r²SCAN ΔSCF on r²SCAN+rVV10 geometries predicts that a C atom (in a molecule with no bond to the surface; bonded to O and 2 C; one of 2 alike) of intact adsorbed 2,2,6,6-tetramethyl-3,5-heptanedione (enol) on α-cristobalite SiO2 (101) with a trimethylsiloxy grafting density of 2.4 nm⁻² and a surface OH density of 2.4 nm⁻² (coverage 0.61 per nm²) (remark: its lab check passed, but had no case like this; one of several forms of this termination) has a C 1s binding energy (referenced to the vacuum level of the adsorbate-free surface, calibrated to one measured line) of 292.18 eV.
PBEsol predicts that Hf-substituted perovskite BaZrO3 (6 Hf on Zr sites per 8 formula units) (one quasi-random cell, stress-free, space group Pmma, pseudocubic axes a ≤ b ≤ c) (remark: the same calculation in r2SCAN+rVV10 missed its lab check; its symmetry isn't settled) has a polar soft-mode frequency ωSM along a of 98 cm⁻¹, a soft-mode frequency ωs in the b direction of 99 cm⁻¹, a soft TO mode frequency for E ∥ c of 107 cm⁻¹, a soft-mode fraction of the ionic dielectric constant along a of 0.10, a relative weight of the soft mode in the phonon part of the permittivity (E ∥ b) of 0.14 and a soft-mode dielectric strength normalised to the sum over all polar phonons (E ∥ c) of 0.38.
PBE0-D3(BJ)//ωB97X-D3(BJ) predicts that the vapor-phase ligand metathesis of Rh(C2H5)2Cl with Zn(C2H5)2 giving Rh(C2H5)3 and Zn(C2H5)Cl (remark: not checked against measurements) has a heat of reaction ΔH at 298 K of -55.5 kJ/mol.
r²SCAN + one-dimensional multiphonon theory with HSE06 coupling predicts that Ga on Zn's site next to a vacancy of O in wurtzite ZnO [P63mc] (net spin 1 μB at charge +2 and 0 μB at charge +1) (remark: one charge is never the lowest (negative U); the pair isn't bound at some charges; one charge would lose its carrier to a band; near or past the s-wave limit, so it only shows fast capture; such values missed their lab check badly, and real capture can be far faster) has a σn (direct multiphonon, 300 K, q = +2) of 3e-12 cm².